Within PW91, a (100) film of Fe2Ni3 (about 7 Å thick ({211} on the underlying cubic axes)) is found to have a density of states within about 0.2 eV of the Fermi level of 1.034 states/eV per atom, a spin polarisation near the Fermi level of -66.16 % and a largest spin moment on one atom of 2.847 μB.